Task: estimate the PBEsol on r2SCAN+rVV10 geometries result for the Re(0001)/w-ZnO(0001)/Re(0001) junction in short circuit (8 cation monolayers, hcp Re strained to match the film in-plane, single-domain) (remark: the same calculation in HSE06 missed its lab check; an interface reacted; a band edge is near the Fermi level in r2SCAN+rVV10, so carriers may spill into the film).
Answer: Φ<sub>n</sub> (P pointing away from the interface) -0.96 eV, electron Schottky barrier height with polarization pointing toward the interface -0.25 eV, E<sub>F</sub> − E<sub>V</sub> at the interface that the polarisation points away from 1.66 eV and Schottky barrier for holes Φ<sub>Bp</sub> (P toward the contact) 0.96 eV

Q: What does rev-vdW-DF2 give for HCO adsorbed on the Rh(211) surface with 1.7 preadsorbed EtCp ligands per nm² (1.78 nm² of surface per periodic cell) (remark: this method missed its lab check on clean surfaces; the clean surface's cell may differ in width)?
A: The adsorption energy difference from the bare surface (positive if weaker) is -0.02 eV.

Task: estimate the r2SCAN-D4/SMD//B3LYP-D4 with 12 explicit outer waters result for the formation of [TiO(C<sub>2</sub>H<sub>4</sub>NO<sub>2</sub>)<sub>2</sub>(OH)<sub>2</sub>]²⁻ and 2 H<sub>2</sub>O from [TiO(C<sub>2</sub>H<sub>4</sub>NO<sub>2</sub>)(OH)<sub>3</sub>(H<sub>2</sub>O)]²⁻ and C<sub>2</sub>H<sub>5</sub>NO<sub>2</sub> in aqueous solution (ligand, in any protonation state: glycinate) (remark: not checked against measurements, and ωB97M-V/SMD's mean absolute error on binding constants is 2.5 log units).
Answer: log K at 25 °C 4.5

Q: What does PBEsol on HSE06 geometries give for the Al<sub>Si</sub> defect in tetragonal ZrSiO<sub>4</sub> (space group I4<sub>1</sub>/amd) (charge +1, spin 1, about C2 symmetry, nucleus: Si with 4 O at 1.62 to 1.63 Å, 3.28 Å from the atom with the most spin, mean of 2 alike) (remark: a lower, rearranged state exists; not a gapped ground state in this method; the isotropic part lacks core polarization)?
A: The isotropic HFCC of ²⁹Si is 2.24 MHz and the axial spin-dipolar term b of the ²⁹Si A-tensor (A∥ = a<sub>iso</sub> + 2b) is -0.11 MHz.

Task: estimate the r2SCAN + Landauer transport result for Sc solute at the fcc Cu Σ3 (111)[1-10] STGB (coherent twin) (sitting substitutionally on Cu positions, solute excess counted as 1.51 solute atoms per nm²) (remark: this method missed its lab check on pure metals' clean boundaries; the solute hardly binds there; the solute's site lies off the boundary plane; may not be converged).
Answer: excess specific resistance relative to the clean boundary 0.124 fΩ m², area-normalized resistance 0.149 fΩ m², R̄ 14.3 % and Landauer conductance per unit area 0.9568 ×10¹⁵ S/m²

Task: estimate the PBEsol on r2SCAN+rVV10 geometries result for the Co(0001)/w-Al<sub>0.75</sub>Y<sub>0.25</sub>N(0001)/Co(0001) junction in short circuit (ordered-alloy slab of 8 cation planes, minority cations forming zigzag chains, hcp Co strained to be commensurate with the slab, abrupt single-domain approximation) (remark: the same calculation in r2SCAN+rVV10 missed its lab check; includes any change in the interface's bonding).
Answer: n-type Schottky barrier for P away from the electrode relative to P toward it -0.25 eV

Q: What does DD-PBE0 on HSE06 geometries give for vanadium at the B position in cubic BN (space group F-43m) (charge -1, spin 3/2, about C3v symmetry, nucleus: B with 4 N at 1.50 to 1.58 Å, 2.64 Å from the atom with the most spin, mean of 3 alike)?
A: The isotropic ¹¹B hyperfine coupling constant is 4.00 MHz, the b(¹¹B) (A∥ = a + 2b) is 1.07 MHz, the C<sub>Q</sub>(¹¹B) is -0.59 MHz and the spin-up minus spin-down electron count in the atom's Voronoi cell is 0.034 electrons.

Task: estimate the rev-vdW-DF2 result for the band of the symmetric C-H stretch of CH2 bonded to O and Ru (one mode per cell) at the reacting site after the step OMe* → H2C=O* + H* (earlier: OMe is adsorbed alone) on Ru(0001) with no preadsorbed species (cell covering 1.0 square nanometres) (remark: such values missed their lab check in r2SCAN+rVV10; the product may have lower forms).
Answer: harmonic vibrational wavenumber ν̃ 2888 cm⁻¹

Q: What does DFT-r2SCAN give for the S<sub>O</sub> defect in ordered Hf<sub>0.5</sub>Zr<sub>0.5</sub>O<sub>2</sub> (space group Pc) (O position, neighbour shell 2 Hf + 2 Zr averaging 2.19 Å, spin moment 0 μB at q = +6, 1 μB at q = +5) (remark: it has rearranged away from the named sites; one charge is never the lowest (negative U); an unsure charge correction; a lower structure may be missing; the host also self-traps holes; such energies were too low in their lab check)?
A: The vertical hole photoionization energy of the defect in charge state +6 is 3.59 eV.

Task: estimate the DFT-r2SCAN result for polar orthorhombic (Pca21) HfO<sub>2</sub> with C on 1.56% of the anion sites and compensating vacancies on 1.56% of the O sites (stress-free Hf<sub>32</sub>CO<sub>62</sub> supercell, uniform polarization switching with interchange of the polar and nonpolar layers) (remark: not checked against measurements).
Answer: energy of the switched state relative to the initial state, with the dopant sites unchanged 12.6 meV per formula unit and spontaneous polarisation along c, taken as half the switched charge 47.7 μC/cm²

Q: What does ωB97M-V//ωB97X-D3(BJ) give for gaseous ScCl(OSiMe3) (name: chloro(trimethylsiloxo)scandium) (remark: not checked against measurements)?
A: The adiabatic ionisation energy to the rearranged cation is 6.08 eV.

Q: What does ωB97M-V/C-PCM//B3LYP-D4 give for the aqueous reaction Si(NHSiH<sub>3</sub>)(OH)<sub>2</sub>-NHSiH<sub>3</sub> + HF + H<sub>3</sub>O⁺ (Si–N cleavage, silicon nitride cluster model) (associative mechanism, 3 additional explicit waters, preformed etchant complex at 1 mol/L) (remark: this method missed its lab check)?
A: The G(INT2, adduct) − G(separated reactants) at 25 °C is -17.6 kJ mol⁻¹, the Gibbs energy ΔG of transition state 2 (transfer of hydrogen) relative to the infinitely separated reactants at 25 °C is -17.0 kJ mol⁻¹ and the Gibbs energy of the third reaction intermediate (adduct) minus the summed Gibbs energies of the individual reactants at 25 °C is -57.9 kJ mol⁻¹.

Task: estimate the DFT-r2SCAN result for an In atom (with a share of the trapped electrons; neighbours O at 2.06, 2.11 and 2.24 Å; nearest metal In at 2.79 Å; 4.55 Å from the defect) at interstitial H (charge -1; as a hydroxyl; nearest metals Ga at 2.3 Å, Ga at 2.6 Å, In at 2.6 Å, Ga at 2.7 Å and In at 2.7 Å) in amorphous InGaO_x (In/Ga = 1/1) (remark: such values missed their lab check, which had only other elements; a learned potential made the glass; metals trap two of the electrons, and in HSE06 such forms are almost never as stable as charge +1; includes a lasting rearrangement of the glass).
Answer: C_Q(¹¹⁵In) 410 MHz and EFG tensor asymmetry 0.32

Q: What does r2SCAN + harmonic transition-state theory give for N vacancy close to the GaN(0001)/HfO<sub>2</sub> interface (0.9 Å into the GaN from interface 2, the N face, (000-1), of GaN against HfO2, total charge +2, reaction: H in the N vacancy → the vacancy + H on a nearby anion) (remark: one path at one site in one model; the products have a lower arrangement; only H's modes are counted; no tunnelling; not checked against measurements)?
A: The KIE (k<sub>H</sub>/k<sub>D</sub>) of the reverse reaction at 125 °C is 5.0 and the KIE (k<sub>H</sub>/k<sub>D</sub>) of the reverse reaction at 400 °C is 2.6.

Task: estimate the r2SCAN+rVV10//rev-vdW-DF2 result for Si<sub>3</sub>H<sub>8</sub> adsorbed on Si-terminated CoSi<sub>2</sub>(111) carrying 3.4 preadsorbed C2H5C5H4 per nm² (1.49 nm² of surface per periodic cell) (remark: the same calculation in rev-vdW-DF2 missed its lab check on clean surfaces; the layer has a lower arrangement that the search missed).
Answer: adsorption energy (negative values indicate binding) -0.44 eV

Q: What does RPBE-D3//r2SCAN+rVV10 give for B2H6 adsorbed on a free monolayer of WS2 (coverage 0.72 per nm², intact) (remark: not checked against measurements)?
A: The E<sub>ads</sub> (negative for stable adsorption) is -0.27 eV.

Q: What does DFT-HSE06 give for an extra carbon atom in an interstitial position near the SiO<sub>2</sub>/SiC(1-100) boundary (4H polytype) (1.0 Å into the amorphous SiO2 from interface 2, bonded to 1 C + 1 O at charge +2, bonded to 1 C + 1 O + 1 Si at charge -2) (remark: one site in one model; this method missed its lab check)?
A: The isotropic C-13 HFC of the atom with the most spin, q = -1 is 65.6 MHz.

Q: What does DFT-r2SCAN give for an O atom (neighbours Ga at 1.82 Å (which has 3 O), Zn at 1.92 Å (4 O), Zn at 1.96 Å (4 O); 3.21 Å from the defect) at an O vacancy holding one H (charge 0; as H on metal; the missing O was bonded to 1 Ga and 2 Zn; nearest metals Zn at 1.6 Å, Ga at 1.9 Å, Zn at 1.9 Å, Zn at 3.1 Å and Zn at 3.5 Å) in amorphous GaZnO_x (Ga/Zn = 1/5) (remark: a learned potential made the glass; it may ionize in a larger cell; this form is never the stable one in HSE06)?
A: The local s spin magnetization inside the PAW sphere is 0.005 electrons and the p component of the local spin magnetization in the PAW sphere is 0.064 electrons.

Q: What does PBEsol on HSE06 geometries give for Fe<sub>Ga</sub>–Mg<sub>Ga</sub> in GaN (charge 0, spin 2, about Cs symmetry, nucleus: Ga with 4 N at 1.94 to 1.96 Å, 3.21 Å from the atom with the most spin, mean of 2 alike)?
A: The ⁶⁹Ga quadrupolar coupling constant C<sub>Q</sub> is 8.08 MHz and the spin-up minus spin-down electron count in the atom's Voronoi cell is 0.016 electrons.

Q: What does RPBE//rev-vdW-DF2 give for CH3O adsorbed on Al-terminated NiAl(100) (remark: the same calculation in rev-vdW-DF2 missed its lab check)?
A: The energy of formation from CH<sub>4</sub>(g), H<sub>2</sub>O(g) and H<sub>2</sub>(g) is -0.16 eV.

Q: What does HSE06 on r2SCAN+rVV10 geometries give for non-polar orthorhombic (Pbcn) HfO2 with Ce on 12.5% of the cation sites (clamped to the polar phase's (001) plane at -2% biaxial strain, in its own lowest orientation, one quasi-random Hf28Ce4O64 cell) (remark: not checked against measurements)?
A: The E<sub>HOMO</sub> − E<sub>HOMO</sub>(polar Pca2_1 film), anion-aligned is -0.30 eV and the conduction band minimum relative to that of the polar Pca21 film (aligned at the anions) is -0.36 eV.

Q: What does LDA + Kubo-Greenwood on PBEsol geometries give for magnesium atoms randomly occupying silicon lattice sites in orthorhombic NiSi (space group Pnma) (Si-site fraction 6%, overall site fraction 3.1/100, no phonons, direction-averaged) (remark: over 15% unsure, as the sampled cells differ)?
A: The residual electrical resistivity is 22.5 μΩ cm and the specific residual resistivity of the defects ρ<sub>0</sub>/c is 7.2 μΩ cm per % of sites.

Task: estimate the r2SCAN ΔSCF on HSE06 geometries result for a Ga atom (bonded to 3 N at 1.93 to 1.96 Å; 1.9 Å from the defect's centre; 4.4 Å into the GaN from the interface) (the higher in binding energy of 2 such) at an N vacancy (charge +1; 3.4 Å into the GaN from the interface) in a stack of SiO<sub>2</sub> on (1-100)-oriented GaN (remark: atoms' shifts narrowly missed their lab check; one small model of the interface).
Answer: Ga 2p XPS peak shift towards higher binding energy from the mean peak position inside defect-free GaN 0.51 eV

Task: estimate the DFT-HSE06 result for Mg<sub>Ga</sub>–N<sub>O</sub> in monoclinic Ga<sub>2</sub>O<sub>3</sub> (charge +3, spin 1/2, on the O site with 3 Ga at a mean 1.91 Å and the Ga site with 6 O at a mean 2.00 Å, about C1 symmetry, nucleus: O with 1 N at 1.34 Å and 2 Ga at 2.03 to 2.25 Å, 1.34 Å from the atom with the most spin).
Answer: oxygen-17 hyperfine interaction tensor eigenvalue closest to zero 10.4 MHz, oxygen-17 hyperfine interaction tensor eigenvalue with the middle absolute value 13.1 MHz, ¹⁷O HFC principal value A<sub>ii</sub> (greatest in magnitude) -67.8 MHz and core spin-polarisation contribution to A<sub>iso</sub>(¹⁷O) 19.7 MHz